## rubidium lithium uranium sulfide (Rb2Li2US4) [No. 12]
r²SCAN+rVV10 results
Li quadrupolar coupling magnitude: 0.042 MHz
highest-frequency Li NQR line: 0.023 MHz

## KNaPo [No. 62]
r²SCAN+rVV10 results
Na quadrupolar coupling magnitude: 0.409 MHz
highest-frequency Na NQR line: 0.205 MHz
main component Vzz of the EFG tensor at Po: 7.01 ×10²¹ V/m²
EFG asymmetry parameter η at the Po site: 0.75

## bismuth magnesium tantalum oxide (BiMgTaO5) [No. 61]
r2SCAN results
Mg quadrupolar coupling magnitude: 6.94 MHz
highest-frequency Mg NQR line: 2.02 MHz
main component Vzz of the EFG tensor at Ta: -11.5 ×10²¹ V/m²
EFG asymmetry parameter η at the Ta site: 0.75
Ta quadrupolar coupling magnitude: 883 MHz
highest-frequency Ta NQR line: 178 MHz

## intermetallic Mn2Au8Al [No. 12]
r2SCAN results
Al quadrupolar coupling magnitude: 2.48 MHz
highest-frequency Al NQR line: 0.668 MHz

## pyrochlore bismuth ruthenate
r2SCAN results
Ru quadrupolar coupling magnitude: 90.2 MHz
highest-frequency Ru NQR line: 26.9 MHz

## NaCuO2 [C2/m]
r2SCAN results
Cu quadrupolar coupling magnitude: 73.6 MHz
highest-frequency Cu NQR line: 37.1 MHz
main component Vzz of the EFG tensor at O: -11.5 ×10²¹ V/m²
EFG asymmetry parameter η at the O site: 0.14
O quadrupolar coupling magnitude: 7.14 MHz
highest-frequency O NQR line: 2.13 MHz

## potassium strontium beryllium chloride (KSrBeCl5) [No. 15]
r²SCAN+rVV10 results
Sr quadrupolar coupling magnitude: 53.8 MHz
highest-frequency Sr NQR line: 8.84 MHz
main component Vzz of the EFG tensor at Be: 0.024 ×10²¹ V/m²
EFG asymmetry parameter η at the Be site: 0.40
Be quadrupolar coupling magnitude: 0.030 MHz
highest-frequency Be NQR line: 0.016 MHz

## intermetallic BaNi2In [No. 51]
r2SCAN results
In quadrupolar coupling magnitude: 234 MHz
highest-frequency In NQR line: 38.7 MHz